Calculated properties

Formula & Symmetry & Functional & Largest single-site spin moment (m$_{max}$) [μ_B] \\
\hline
rhombohedral MgMnTi$_2$O$_6$ & R3, no. 146 & PBE+U & 4.580 \\